Calculated properties

N on O's site next to interstitial H in α-quartz SiO2 (P3221) (charge 0, atom: N with 1 H at 1.02 Å and 2 Si at 1.69 to 1.70 Å, part of the defect) was studied in PBEsol ΔSCF on r2SCAN geometries (remark: such values missed their lab check), where its N 1s XPS chemical shift vs. N on the O site (q = -1) equals 3.54 eV.

An N atom (in C6H18N3Si; bonded to 2 C and Si; one of 3 alike) of reacted SiH(NMe2)3 (split into C6H18N3Si (on O) and H (on Ru)) on Ru(0001)-(2×2) with 0.25 ML of O in hcp sites (coverage 0.99 per nm²) was studied in r2SCAN ΔSCF on r2SCAN+rVV10 geometries (remark: not checked against measurements; other products may be lower; the hole is probably overscreened in this small cell), where its chemical shift ΔEb of the N 1s core level, vacuum-referenced by adding the adsorbate-free surface's work function, relative to N bound to 2 C and Si in an isolated HSi(NMe2)3 molecule equals 0.35 eV and its final-state (screening) part of the N 1s shift (relative to N bonded to 2 C and Si in gaseous SiH(NMe2)3, after adding the adsorbate-free surface's work function) equals -1.78 eV.

A Ge dopant on a Si site in β-Si3N4 (P6_3/m) (charge 0, atom: N with 2 Si at 1.72 Å and 1 Ge at 1.82 Å, 1.8 Å from the defect) was studied in PBEsol ΔSCF on r2SCAN geometries (remark: such values missed their lab check), where its N 1s BE shift referenced to the same crystallographic site in the pristine host equals -0.01 eV and its N 1s XPS chemical shift vs. the mean of all nitrogen sites in the defect-free crystal equals 0.09 eV.

Within PBEsol ΔSCF on r2SCAN+rVV10 geometries, an N atom (bonded to 3 Si of the surface) of reacted NF3 (split into N (on Si) and 3 × F (on Si)) on clean Si(100)-p(2×2) surface with asymmetric dimers (coverage 0.85 per nm²) (remark: not checked against measurements; other products may be lower) is found to have a nitrogen 1s core-electron binding energy shift (ΔCEBE) from N bonded to 3 F in gaseous NF3 of -11.67 eV.